Relaxed structures from a DFT study of Mg on Al's site near the interface of amorphous Al2O3 on amorphous InGa3Zn2O8

They can include metastable forms and reference structures, such as a clean host or a free molecule. Learned potentials proposed many of the starting structures, and made any amorphous part.

A periodic cell (Al51Ga30In10MgO158Zn20, net moment 1 μB), relaxed in r2SCAN:
270
Lattice="11 0 0 0 11 0 0 0 25.3497" pbc="T T T"
Ga 8.373 3.901 0.214
O 7.872 9.383 0.223
O 0.279 9.913 0.277
In 2.495 3.903 0.455
Zn 7.59 0.348 0.744
Zn 3.591 0.679 0.696
O 5.602 7.177 0.741
Ga 9.584 9.094 0.941
Ga 5.527 5.223 0.977
Ga 3.415 7.336 1.027
O 8.957 5.458 1.14
O 5.754 3.187 1.207
O 3.669 5.466 1.171
O 1.501 7.737 1.212
In 10.985 6.187 1.274
O 8.974 2.813 1.591
O 2.968 2.284 1.684
Zn 10.918 2.862 1.704
O 3.292 10.079 1.707
O 0.342 0.981 1.763
Zn 1.431 9.742 1.91
O 8.978 10.56 2.137
O 6.265 0.347 2.176
O 0.8 4.448 2.319
O 9.852 7.794 2.327
Ga 6.021 2.09 2.62
O 5.996 5.501 2.809
Zn 8.291 6.397 2.76
O 3.914 7.81 2.793
O 7.241 7.998 3.075
Ga 10.273 0.379 3.184
Zn 8.7 3.658 3.274
Ga 5.61 7.281 3.339
Ga 3.838 9.838 3.44
Ga 2.815 2.01 3.47
In 7.275 10.01 3.48
O 0.37 9.834 3.599
O 0.934 6.702 3.848
O 7.278 2.447 3.918
O 4.639 2.53 3.868
Zn 4.76 4.568 3.916
Ga 10.707 8.07 3.956
O 2.847 0.326 4.098
Ga 1.267 4.792 4.087
O 10.003 1.886 4.271
O 8.714 5.234 4.285
Zn 2.771 7.131 4.353
O 5.406 9.758 4.385
O 1.752 2.94 4.595
O 3.097 5.212 4.675
O 8.68 10.693 4.904
O 2.942 8.913 5.04
Zn 1.601 10.357 5.139
Ga 8.297 1.53 5.202
O 5.155 7.223 5.164
Ga 5.471 2.439 5.575
O 5.899 4.247 5.614
O 10.014 8 5.617
O 0.512 4.696 5.826
Zn 10.687 2.907 5.909
Ga 4.615 8.856 5.981
O 6.641 1.126 6.092
In 7.803 4.997 6.198
Zn 4.797 5.848 6.398
O 8.736 2.867 6.486
In 2.41 3.858 6.581
Zn 10.751 6.341 6.583
O 4.03 2.438 6.735
In 9.132 9.583 6.686
O 0.532 10.309 6.678
O 4.532 10.456 6.984
O 7.093 9.165 7.178
O 1.376 7.07 7.388
Ga 6.309 10.806 7.403
O 0.931 2.462 7.478
O 9.192 5.745 7.458
O 6.318 6.018 7.624
O 3.644 5.102 7.738
Ga 0.869 8.746 7.742
Zn 1.466 0.589 7.8
O 4.221 8.062 7.79
O 8.853 0.251 8.085
Ga 4.445 1.927 8.447
O 10.13 8.812 8.428
In 8.041 2.228 8.473
O 6.135 1.187 8.686
Zn 2.899 6.723 8.675
Ga 3.857 9.807 8.679
In 6.195 7.827 8.764
O 3.154 0.746 8.893
Ga 5.473 4.845 8.936
O 2.014 9.568 8.872
O 7.146 4.017 9.074
Zn 8.8 5.134 9.228
Ga 0.387 2.763 9.302
O 9.642 3.232 9.488
O 4.546 3.307 9.647
O 5.526 9.735 9.577
O 0.259 0.879 9.721
O 1.706 3.993 9.719
Ga 9.588 10.961 9.794
Ga 9.53 7.895 9.886
O 4.906 6.312 9.958
O 7.805 7.313 9.958
O 10.109 6.221 10.312
Zn 1.926 0.073 10.386
O 2.15 6.976 10.545
Zn 6.303 0.253 10.565
O 8.209 1.026 10.569
Ga 3.123 3.371 10.798
O 9.799 9.479 10.945
In 0.819 5.4 11.103
O 3.062 9.83 11.275
O 2.503 1.776 11.484
In 9.161 2.62 11.656
Zn 7.87 6.32 11.713
O 0.113 3.394 11.811
Ga 4.473 6.373 11.761
Ga 2.24 8.319 11.837
O 3.569 4.692 12.018
O 5.342 1.019 12.065
O 8.256 4.483 12.175
O 6.113 6.916 12.401
Zn 3.656 0.22 12.517
Ga 1.065 1.689 12.744
O 10.286 1.109 12.829
Ga 9.88 9.12 12.789
O 3.512 7.491 12.95
O 8.544 7.83 12.942
O 0.687 8.434 12.953
O 0.733 5.744 13.111
O 1.932 0.112 13.441
Ga 6.195 1.887 13.401
Ga 6.783 8.226 13.552
O 8.042 2.184 13.657
O 5.945 3.686 13.653
Mg 0.067 4.11 13.733
Zn 4.032 4.112 13.771
Al 7.775 4.134 13.85
O 6.625 10.028 13.781
O 1.474 2.856 14.046
Al 0.777 7.085 14.152
O 9.697 10.027 14.381
Ga 9.45 0.96 14.556
O 9.428 4.324 14.738
O 7.394 5.646 14.787
Al 3.751 7.525 14.793
O 4.198 5.719 15.002
O 3.371 9.342 15.049
O 5.543 1.368 15.114
O 5.764 7.646 15.094
Al 1.98 10.493 15.068
O 2.1 6.824 15.245
O 10.397 7.248 15.21
Al 6.51 10.852 15.303
O 3.325 3.455 15.565
Al 8.902 6.307 15.551
Al 5.84 5.824 15.665
O 10.532 1.996 15.802
Al 1.502 2.532 15.793
Al 9.961 8.932 15.803
O 8.101 0.385 15.912
Al 2.569 5.165 15.876
O 2.282 0.939 16.034
O 8.338 8.101 16.037
O 0.667 9.652 16.017
Al 4.834 2.708 16.16
O 0.887 4.305 16.151
Al 9.84 3.617 16.404
O 5.843 4.139 16.5
O 5.793 9.815 16.515
Al 6.677 8.21 16.706
Al 4.106 9.4 16.678
O 8.145 2.907 16.985
O 9.021 5.245 17.024
O 4.077 7.689 16.965
O 6.654 6.388 17.239
Al 7.352 4.464 17.383
Al 8.063 1.236 17.471
O 4.389 1.925 17.638
O 2.694 5.355 17.629
O 2.955 10.191 17.65
Al 1.181 9.631 17.745
O 1.616 2.522 17.799
Al 2.753 1.02 17.892
Al 2.957 7.03 18.126
O 10.386 3.476 18.228
Al 1.239 4.349 18.177
O 1.469 7.966 18.248
O 10.276 9.106 18.175
O 6.636 0.647 18.341
O 6.993 8.58 18.439
O 9.456 0.827 18.494
O 0.974 0.197 18.61
Al 0.023 1.818 18.568
O 0.197 5.74 18.669
Al 7.333 6.868 18.935
Al 10.81 7.453 18.901
Al 9.526 5.05 18.989
O 7.58 4.791 19.119
Al 5.212 1.583 19.189
O 9.082 6.877 19.205
Al 6.487 10.086 19.347
Al 9.543 10.257 19.362
O 3.475 0.964 19.661
O 4.852 9.364 19.684
O 3.577 6.852 19.751
O 1.958 4.234 19.998
O 6.016 2.934 20.134
O 6.058 6.475 20.115
O 0.54 1.888 20.292
O 8.041 10.101 20.257
Al 1.087 0.145 20.486
Al 6.216 4.727 20.516
O 5.768 0.483 20.622
O 2.245 9.766 20.62
O 9.824 4.633 20.727
Al 3.023 5.485 20.669
O 0.274 7.503 20.707
Al 5.003 7.847 20.67
Al 3.929 10.538 20.674
O 10.553 10.271 20.788
Al 1.43 3.044 21.209
O 4.407 4.632 21.37
Al 6.598 1.832 21.483
Al 0.066 5.716 21.572
Al 1.886 8.258 21.593
O 1.807 6.332 21.719
O 6.329 8.563 21.691
O 3.687 8.159 21.937
Al 7.683 9.563 21.913
O 8.29 2.307 21.972
O 7.229 4.871 22.045
Al 8.849 4.11 22.137
O 2.783 2.441 22.236
O 1.1 0.391 22.29
O 0.616 4.056 22.398
O 4.009 10.925 22.501
Al 10.709 10.189 22.618
Al 4.191 3.431 22.669
O 9.185 9.06 22.731
O 5.685 2.496 22.85
O 9.883 6.076 22.796
O 7.163 0.081 22.876
Al 2.574 0.829 23.055
O 0.913 8.835 23.053
Al 8.485 1.317 23.47
Al 6.647 5.768 23.473
O 5.059 6.346 23.466
Al 4.308 7.884 23.536
Al 9.313 7.488 23.585
Al 5.448 10.783 23.568
O 10.012 0.479 23.874
O 9.327 3.766 23.898
Al 0.092 3.992 24.061
O 7.645 7.113 24.072
O 5.442 9.133 24.205
O 4.075 3.508 24.43
O 2.943 7.987 24.647
O 2.151 0.575 24.709
Al 5.736 2.611 24.774
O 6.698 4.57 24.839
Al 1.123 8.395 24.812
O 5.15 0.883 24.904
O 7.571 1.921 24.866
O 0.965 5.189 24.999
O 10.341 7.718 25.01
O 0.541 2.613 25.075
Al 6.656 8.199 25.116
Al 0.441 0.768 25.242

A periodic cell (Al51Ga30In10MgO158Zn20, charge +1), relaxed in HSE06:
270
Lattice="11 0 0 0 11 0 0 0 25.3497" pbc="T T T"
Ga 8.353 3.937 0.216
O 7.856 9.368 0.21
O 0.259 9.902 0.267
In 2.51 3.909 0.418
Zn 7.536 0.309 0.686
Zn 3.569 0.694 0.676
O 5.583 7.21 0.663
Ga 5.527 5.248 0.93
Ga 9.573 9.082 0.919
Ga 3.441 7.351 0.961
O 3.676 5.481 1.106
O 8.951 5.491 1.125
O 5.784 3.191 1.191
In 10.98 6.194 1.23
O 1.511 7.723 1.156
O 8.971 2.859 1.59
O 0.335 0.99 1.74
O 2.96 2.312 1.674
Zn 10.92 2.876 1.665
O 3.277 10.118 1.725
Zn 1.431 9.704 1.873
O 8.985 10.544 2.128
O 6.288 0.359 2.182
O 0.756 4.478 2.324
O 9.883 7.8 2.322
Ga 6.061 2.103 2.603
Zn 8.307 6.417 2.747
O 3.942 7.826 2.731
O 6.003 5.529 2.75
Ga 10.285 0.381 3.142
O 7.259 8.013 3.054
Zn 8.682 3.685 3.265
Ga 5.628 7.304 3.289
Ga 3.865 9.879 3.428
Ga 2.843 2.026 3.458
In 7.306 10.015 3.451
O 0.383 9.842 3.589
O 4.669 2.553 3.842
O 7.295 2.45 3.933
Zn 4.805 4.59 3.891
O 0.966 6.735 3.86
Ga 10.727 8.079 3.952
O 2.897 0.359 4.127
Ga 1.28 4.828 4.056
O 10.024 1.848 4.285
O 8.713 5.252 4.288
Zn 2.821 7.136 4.264
O 5.44 9.741 4.351
O 1.774 2.961 4.578
O 3.122 5.215 4.637
O 8.657 10.679 4.925
O 2.983 8.909 5
O 5.18 7.203 5.117
Zn 1.628 10.323 5.092
Ga 8.333 1.528 5.208
Ga 5.511 2.459 5.536
O 5.937 4.263 5.598
O 10.095 8.04 5.649
O 0.554 4.725 5.802
Zn 10.716 2.948 5.856
Ga 4.651 8.834 5.919
O 6.67 1.154 6.085
In 7.846 4.981 6.192
Zn 4.859 5.86 6.405
O 8.775 2.868 6.507
In 2.477 3.893 6.488
Zn 10.793 6.347 6.605
O 4.072 2.448 6.71
In 9.169 9.595 6.683
O 0.672 10.318 6.719
O 4.61 10.419 6.946
O 7.173 9.175 7.251
Ga 6.371 10.816 7.347
O 0.98 2.538 7.463
O 9.233 5.703 7.46
O 1.345 7.083 7.529
O 6.372 5.979 7.638
Zn 1.565 0.694 7.683
O 3.659 5.098 7.713
O 4.303 8.025 7.722
Ga 0.916 8.79 7.809
O 8.916 0.299 8.032
Ga 4.483 1.912 8.411
In 8.093 2.226 8.508
O 10.167 8.95 8.513
Ga 3.94 9.755 8.603
O 6.164 1.157 8.673
Zn 2.961 6.737 8.65
O 3.191 0.7 8.792
In 6.248 7.799 8.759
Ga 5.511 4.817 8.946
O 2.154 9.415 8.968
O 7.186 3.987 9.122
Ga 0.411 2.749 9.242
Zn 8.84 5.153 9.247
O 4.52 3.287 9.62
O 5.519 9.665 9.621
O 0.312 0.867 9.681
O 9.705 3.219 9.651
Ga 9.662 10.903 9.72
O 1.641 3.957 9.907
O 4.943 6.302 9.921
O 7.87 7.234 9.946
Ga 9.569 7.906 9.916
O 10.248 6.259 10.251
Zn 2.002 10.998 10.268
Zn 6.349 0.221 10.528
O 8.272 0.973 10.521
O 2.376 6.952 10.722
Ga 3.138 3.319 10.831
O 9.799 9.47 10.991
In 0.893 5.511 11.18
O 2.539 1.664 11.431
O 2.982 9.858 11.427
In 9.14 2.529 11.712
Zn 7.795 6.327 11.745
Ga 4.347 6.437 11.684
O 5.398 1.032 12.028
O 3.605 4.673 12.006
Ga 2.236 8.346 11.998
O 0.088 3.577 12.079
O 8.301 4.467 12.18
O 6.027 6.919 12.385
Zn 3.792 0.162 12.546
Ga 1.163 1.381 12.694
O 10.383 1.052 12.784
Ga 9.821 9.119 12.836
O 1.141 3.209 13.045
O 3.519 7.508 13.048
O 8.462 7.866 12.956
O 0.544 5.919 13.147
O 0.669 8.538 13.07
Ga 6.241 1.801 13.421
O 8.079 1.93 13.539
Ga 6.688 8.223 13.551
O 2.138 0.221 13.657
O 6.055 3.621 13.673
Zn 4.211 4.187 13.726
Al 7.766 4.199 13.841
O 6.518 10.019 13.813
Mg 10.947 4.37 14.019
Al 0.71 7.191 14.272
O 9.665 10.031 14.434
Ga 9.422 0.92 14.549
O 9.268 3.971 14.749
O 7.432 5.716 14.78
Al 3.742 7.523 14.872
O 4.19 5.695 15.031
O 5.519 1.345 15.118
O 5.736 7.634 15.133
O 3.38 9.318 15.158
Al 2.045 10.493 15.243
O 2.078 6.812 15.267
O 10.312 7.287 15.338
O 3.269 3.361 15.367
Al 6.468 10.819 15.351
O 0.931 4.237 15.735
Al 5.845 5.83 15.67
O 10.584 1.96 15.777
Al 2.551 5.119 15.802
Al 8.741 6.498 15.772
O 8.06 0.374 15.947
Al 9.934 9.007 15.941
Al 1.406 2.53 16.006
O 2.241 1.008 16.114
Al 4.771 2.678 16.141
O 8.271 8.223 16.142
O 0.656 9.683 16.05
Al 9.641 3.481 16.433
O 5.797 4.13 16.469
O 5.748 9.797 16.564
Al 6.606 8.224 16.794
Al 4.09 9.348 16.815
O 8.95 5.169 16.978
O 4.056 7.625 17.021
O 8.036 2.834 17.073
O 6.684 6.375 17.217
Al 7.277 4.419 17.42
Al 7.964 1.157 17.54
O 2.609 5.277 17.565
O 2.879 10.218 17.616
O 4.348 1.95 17.661
O 1.587 2.613 17.844
Al 1.141 9.633 17.795
Al 2.728 1.032 17.962
Al 2.876 6.951 18.129
O 10.253 9.132 18.138
O 10.347 3.461 18.17
O 1.439 7.958 18.226
O 6.558 0.567 18.39
Al 1.268 4.369 18.395
O 9.43 0.831 18.478
O 6.894 8.518 18.526
O 0.949 0.246 18.605
Al 10.958 1.828 18.614
O 0.167 5.731 18.566
Al 9.508 5.069 18.952
Al 7.299 6.824 18.984
Al 10.802 7.44 18.965
O 7.538 4.797 19.127
O 9.05 6.867 19.096
Al 5.192 1.531 19.219
Al 9.543 10.276 19.358
Al 6.417 9.989 19.533
O 4.695 9.364 19.561
O 3.438 0.946 19.68
O 3.503 6.778 19.75
O 6.019 2.889 20.141
O 1.945 4.274 20.097
O 5.998 6.438 20.133
O 8.062 10.177 20.236
O 0.532 1.924 20.292
Al 1.061 0.168 20.501
Al 6.186 4.686 20.554
Al 4.926 7.845 20.56
O 2.154 9.751 20.593
O 5.722 0.444 20.659
O 9.858 4.697 20.669
O 0.255 7.484 20.675
Al 3.836 10.471 20.682
O 10.521 10.339 20.786
Al 3.014 5.514 20.853
Al 1.382 3.051 21.276
O 4.424 4.585 21.4
O 6.318 8.754 21.364
Al 6.636 1.792 21.491
Al 0.116 5.824 21.55
Al 1.781 8.163 21.532
O 3.667 8.217 21.846
O 1.872 6.276 21.946
Al 7.7 9.627 21.881
O 8.314 2.359 21.957
O 7.246 4.875 22.035
Al 8.929 4.216 22.134
O 1.073 0.418 22.288
O 2.748 2.452 22.271
O 0.492 4.016 22.403
O 3.958 10.928 22.492
Al 10.692 10.196 22.603
Al 4.2 3.378 22.673
O 9.161 9.069 22.711
O 7.176 0.139 22.83
O 9.836 6.034 22.763
O 5.684 2.438 22.851
O 0.876 8.839 23.03
Al 2.542 0.827 23.059
Al 6.635 5.779 23.434
O 5.076 6.425 23.363
Al 8.524 1.411 23.463
Al 9.315 7.484 23.538
Al 4.272 7.932 23.452
Al 5.441 10.84 23.499
O 10.004 0.492 23.872
O 9.303 3.748 23.926
O 7.634 7.138 23.991
O 5.488 9.153 24.046
Al 0.067 3.973 24.074
O 4.097 3.488 24.427
O 2.957 8.054 24.613
O 2.129 0.559 24.707
Al 5.746 2.585 24.774
O 6.686 4.613 24.825
Al 1.117 8.404 24.771
O 5.155 0.858 24.903
O 7.562 1.922 24.864
O 0.956 5.157 25.004
O 10.328 7.712 24.977
Al 6.641 8.213 25.028
O 0.542 2.599 25.069
Al 0.421 0.76 25.228

A periodic cell (Al51Ga30In10MgO158Zn20, charge +1), relaxed in HSE06:
270
Lattice="11 0 0 0 11 0 0 0 25.3497" pbc="T T T"
Ga 8.355 3.93 0.215
O 7.857 9.367 0.208
O 0.256 9.903 0.265
In 2.51 3.917 0.408
Zn 7.53 0.304 0.692
Zn 3.562 0.709 0.678
O 5.598 7.207 0.678
Ga 5.53 5.247 0.926
Ga 9.572 9.086 0.916
Ga 3.431 7.352 0.964
O 3.677 5.484 1.106
O 8.946 5.49 1.116
O 5.779 3.188 1.193
In 10.972 6.196 1.223
O 1.506 7.726 1.155
O 8.978 2.857 1.587
O 0.333 0.996 1.731
O 2.953 2.328 1.673
Zn 10.929 2.884 1.659
O 3.274 10.134 1.726
Zn 1.431 9.713 1.868
O 8.98 10.548 2.132
O 6.285 0.36 2.188
O 0.749 4.491 2.326
O 9.878 7.801 2.312
Ga 6.056 2.103 2.606
O 6.005 5.531 2.747
Zn 8.303 6.424 2.739
O 3.938 7.843 2.722
Ga 10.281 0.398 3.133
O 7.256 8.023 3.061
Zn 8.69 3.683 3.26
Ga 5.622 7.309 3.262
Ga 3.865 9.908 3.427
Ga 2.833 2.05 3.458
In 7.307 10.023 3.464
O 0.376 9.856 3.575
O 4.664 2.564 3.843
O 7.291 2.456 3.932
Zn 4.799 4.595 3.878
O 0.979 6.756 3.855
Ga 10.726 8.09 3.938
O 2.888 0.385 4.121
Ga 1.275 4.855 4.054
O 10.023 1.866 4.276
O 8.719 5.257 4.271
Zn 2.832 7.161 4.275
O 5.435 9.796 4.365
O 1.765 2.983 4.581
O 3.125 5.229 4.638
O 8.65 10.702 4.94
O 2.979 8.944 4.988
O 5.153 7.246 5.09
Zn 1.612 10.346 5.072
Ga 8.334 1.548 5.207
Ga 5.506 2.481 5.538
O 5.94 4.282 5.586
O 10.081 8.065 5.622
O 0.562 4.758 5.808
Zn 10.72 2.981 5.856
Ga 4.645 8.886 5.913
O 6.676 1.201 6.12
In 7.852 5.009 6.174
Zn 4.878 5.888 6.364
O 8.787 2.884 6.499
In 2.48 3.937 6.48
Zn 10.803 6.401 6.607
O 4.061 2.481 6.71
In 9.168 9.62 6.694
O 0.69 10.376 6.715
O 4.58 10.485 6.952
O 7.156 9.225 7.236
O 9.254 5.702 7.437
Ga 6.345 10.856 7.366
O 0.984 2.574 7.486
O 1.407 7.129 7.466
Zn 1.627 0.744 7.634
O 6.386 6.031 7.592
O 3.689 5.134 7.704
O 4.316 8.092 7.698
Ga 0.938 8.825 7.785
O 8.921 0.321 8.093
Ga 4.478 1.971 8.419
O 10.18 8.846 8.393
In 8.063 2.267 8.487
Zn 3.008 6.811 8.597
Ga 3.934 9.805 8.611
O 6.144 1.196 8.694
In 6.27 7.844 8.729
O 3.176 0.78 8.829
Ga 5.484 4.872 8.904
O 2.144 9.499 8.961
O 7.143 4.027 9.088
Ga 0.361 2.787 9.244
Zn 8.796 5.226 9.226
O 4.479 3.347 9.619
O 9.658 3.283 9.616
O 5.519 9.707 9.61
Ga 9.608 0.014 9.811
O 0.27 0.957 9.806
O 4.96 6.393 9.856
O 7.89 7.222 9.892
Ga 9.577 7.946 9.872
O 1.542 4.002 9.977
O 10.26 6.302 10.232
Zn 1.978 0.081 10.275
Zn 6.275 0.268 10.564
O 8.208 1.078 10.562
O 2.425 7.128 10.655
Ga 3.093 3.383 10.825
O 9.781 9.503 10.889
In 0.98 5.686 11.082
O 2.459 1.806 11.549
O 2.994 10.014 11.459
Ga 4.377 6.572 11.612
In 9.096 2.644 11.671
Zn 7.87 6.439 11.76
O 3.564 4.839 11.863
Ga 2.271 8.482 11.996
O 5.376 1.078 12.081
O 8.347 4.562 12.197
O 0.019 2.96 12.43
O 6.059 6.985 12.35
Zn 3.639 0.435 12.608
Ga 0.875 1.361 12.606
O 10.238 0.44 12.767
Ga 9.871 9.407 12.822
O 8.507 8.02 12.896
O 3.541 7.573 13.008
O 0.652 8.49 12.989
O 0.591 5.749 13.053
Ga 6.297 1.801 13.447
Zn 4.354 4.307 13.492
Ga 6.738 8.264 13.548
O 1.921 0.282 13.64
O 8.158 2.041 13.601
O 6.114 3.623 13.64
Al 7.802 4.219 13.841
O 6.563 10.057 13.83
Mg 0.006 4.173 13.901
Al 0.673 7.1 14.134
O 3.039 3.019 14.228
Ga 9.384 0.8 14.585
O 9.606 9.924 14.615
O 9.324 4.25 14.805
O 7.363 5.698 14.781
Al 3.725 7.525 14.832
O 4.161 5.627 14.987
O 5.552 1.339 15.138
O 2.057 6.796 15.15
O 5.716 7.62 15.113
O 3.357 9.348 15.11
Al 1.967 10.469 15.188
O 10.351 7.176 15.279
Al 6.461 10.799 15.381
O 0.984 4.164 15.604
O 10.54 1.992 15.679
O 3.26 3.275 15.658
Al 5.801 5.817 15.68
Al 8.819 6.324 15.662
Al 2.508 5.146 15.754
O 8.023 0.392 15.971
Al 1.379 2.464 16.008
Al 9.96 8.852 15.994
O 2.197 0.935 16.14
O 0.679 9.591 16.069
Al 4.879 2.608 16.212
O 8.306 8.037 16.165
Al 9.618 3.5 16.428
O 5.787 4.103 16.482
O 5.751 9.743 16.565
Al 6.641 8.164 16.782
Al 4.071 9.328 16.761
O 3.971 7.598 16.939
O 8.914 5.165 17.047
O 8.019 2.838 17.059
O 6.577 6.331 17.269
Al 7.249 4.433 17.445
O 2.546 5.273 17.522
Al 7.959 1.163 17.558
O 4.352 1.896 17.695
O 2.908 10.169 17.663
O 1.567 2.579 17.841
Al 1.163 9.596 17.799
Al 2.722 0.978 17.973
O 10.35 3.438 18.146
Al 2.857 6.931 18.119
O 10.238 9.089 18.138
O 1.421 7.925 18.259
O 6.557 0.555 18.401
Al 1.25 4.345 18.403
O 9.433 0.817 18.476
O 6.905 8.502 18.518
O 0.947 0.213 18.608
Al 10.959 1.807 18.626
O 0.145 5.706 18.587
Al 9.482 5.056 18.971
Al 7.284 6.81 18.998
Al 10.781 7.416 18.992
O 7.521 4.763 19.158
O 9.031 6.844 19.157
Al 5.18 1.497 19.257
Al 9.541 10.251 19.352
Al 6.419 9.968 19.523
O 4.706 9.335 19.583
O 3.417 0.914 19.709
O 3.516 6.744 19.725
O 1.957 4.246 20.086
O 6.005 2.861 20.162
O 6 6.42 20.16
O 8.061 10.158 20.235
O 0.534 1.904 20.297
Al 1.069 0.144 20.501
Al 6.182 4.664 20.567
Al 4.934 7.823 20.574
O 2.148 9.716 20.601
O 5.722 0.414 20.673
O 9.855 4.659 20.679
O 0.238 7.464 20.699
Al 3.83 10.431 20.696
Al 3.018 5.496 20.841
O 10.521 10.324 20.781
Al 1.392 3.031 21.276
O 4.423 4.572 21.406
O 6.325 8.722 21.39
Al 6.634 1.764 21.506
Al 1.774 8.138 21.538
Al 0.114 5.797 21.557
O 3.666 8.188 21.848
O 1.876 6.255 21.932
Al 7.701 9.614 21.884
O 8.31 2.341 21.958
O 7.241 4.856 22.048
Al 8.916 4.188 22.137
O 1.077 0.398 22.286
O 2.755 2.432 22.273
O 0.512 4.007 22.402
O 3.956 10.901 22.503
Al 10.692 10.183 22.6
Al 4.201 3.364 22.677
O 9.164 9.06 22.713
O 7.176 0.13 22.834
O 9.84 6.01 22.777
O 5.682 2.421 22.86
O 0.876 8.825 23.032
Al 2.544 0.809 23.06
Al 6.636 5.772 23.439
O 5.074 6.412 23.386
Al 8.528 1.407 23.471
Al 9.319 7.471 23.535
Al 4.274 7.922 23.457
Al 5.44 10.828 23.508
O 10.008 0.488 23.871
O 9.305 3.72 23.922
O 7.637 7.131 23.992
Al 0.067 3.972 24.068
O 5.487 9.142 24.056
O 4.098 3.484 24.429
O 2.956 8.051 24.614
O 2.127 0.556 24.708
Al 5.746 2.577 24.779
O 6.689 4.604 24.827
Al 1.114 8.402 24.773
O 5.153 0.85 24.91
O 7.56 1.914 24.869
O 0.953 5.159 24.999
O 10.328 7.709 24.975
Al 6.647 8.206 25.031
O 0.548 2.602 25.064
Al 0.419 0.762 25.222
